{"compound": "Ge1 O5 Ru1 Sr1", "space_group": "C2/c, monoclinic", "method": "r2SCAN", "nearest neighbours (Ge–O) [Å]": 1.76, "nearest neighbours (Ru–O) [Å]": 1.86, "nearest neighbours (Sr–O) [Å]": 2.49}
{"compound": "Bi1 Ga1 Mg14", "space_group": "P-6m2, hexagonal", "method": "r2SCAN", "nearest neighbours (Mg–Mg) [Å]": 3.09, "nearest neighbours (Mg–Ga) [Å]": 3.10, "nearest neighbours (Mg–Bi) [Å]": 3.16}
{"compound": "Ba1 Mg6 Zn2", "space_group": "P4/mmm, tetragonal", "method": "r2SCAN", "nearest neighbours (Zn–Zn) [Å]": 2.65, "nearest neighbours (Mg–Zn) [Å]": 2.84, "nearest neighbours (Mg–Mg) [Å]": 3.14, "nearest neighbours (Ba–Zn) [Å]": 3.56}
{"compound": "Ge2 Ni2 Pd1", "space_group": "Immm, orthorhombic", "method": "r2SCAN", "nearest neighbours (Ni–Ge) [Å]": 2.35, "nearest neighbours (Pd–Ge) [Å]": 2.50}
{"compound": "C2 Zr3", "space_group": "P-3m1, trigonal", "method": "r2SCAN", "nearest neighbours (Zr–C) [Å]": 2.26}
{"compound": "Cs4Pb3Cl10", "space_group": "I4/mmm", "method": "r2SCAN+rVV10", "nearest neighbours (Pb–Cl) [Å]": 2.81, "nearest neighbours (Cs–Cl) [Å]": 3.37}
{"compound": "Cd1 Cl8 Co2 Tl1", "space_group": "P-1, triclinic", "method": "r2SCAN+U+rVV10", "nearest neighbours (Co–Cl) [Å]": 2.20, "nearest neighbours (Cd–Cl) [Å]": 2.61, "nearest neighbours (Tl–Cl) [Å]": 3.44}
{"compound": "B7 F1 Fe3 O13", "space_group": "R3c, rhombohedral", "method": "r2SCAN+U", "nearest neighbours (B–O) [Å]": 1.37, "nearest neighbours (Fe–O) [Å]": 2.09, "nearest neighbours (Fe–F) [Å]": 2.13}
{"compound": "ordered ZrBr1.5Cl1.5", "space_group": "Pm, monoclinic", "method": "r2SCAN+rVV10", "nearest neighbours (Zr–Cl) [Å]": 2.53, "nearest neighbours (Zr–Br) [Å]": 2.67}
{"compound": "O21 P6 Sc1 Ta2", "space_group": "P21/c, monoclinic", "method": "r2SCAN", "nearest neighbours (P–O) [Å]": 1.49, "nearest neighbours (Ta–O) [Å]": 1.96, "nearest neighbours (Sc–O) [Å]": 2.07}
{"compound": "C5H7N3S", "space_group": "P21/c, monoclinic", "method": "r2SCAN+rVV10", "nearest neighbours (H–N) [Å]": 1.03, "nearest neighbours (C–H) [Å]": 1.09, "nearest neighbours (C–N) [Å]": 1.17, "nearest neighbours (C–S) [Å]": 1.74}
{"compound": "Rh5 Ti6 V1", "space_group": "Immm, orthorhombic", "method": "r2SCAN", "nearest neighbours (Ti–V) [Å]": 2.62, "nearest neighbours (Ti–Rh) [Å]": 2.65}
{"compound": "Ba2 Cu1 O8 Pt1 Y2", "space_group": "Pnma, orthorhombic", "method": "r2SCAN+U", "nearest neighbours (Cu–O) [Å]": 1.97, "nearest neighbours (Pt–O) [Å]": 2.01, "nearest neighbours (Y–O) [Å]": 2.24, "nearest neighbours (Ba–O) [Å]": 2.63}
{"compound": "Al8 Lu1 Mn4", "space_group": "I4/mmm, tetragonal", "method": "r2SCAN", "nearest neighbours (Mn–Mn) [Å]": 2.53, "nearest neighbours (Mn–Al) [Å]": 2.56, "nearest neighbours (Lu–Al) [Å]": 3.01}
{"compound": "Al1 F5 V1", "space_group": "Immm, orthorhombic", "method": "r2SCAN+U", "nearest neighbours (Al–F) [Å]": 1.77, "nearest neighbours (V–F) [Å]": 2.03}
{"compound": "K2 Mg1 O10 P2 W1", "space_group": "P1, triclinic", "method": "r2SCAN", "nearest neighbours (P–O) [Å]": 1.50, "nearest neighbours (W–O) [Å]": 1.75, "nearest neighbours (Mg–O) [Å]": 1.99, "nearest neighbours (K–O) [Å]": 2.60}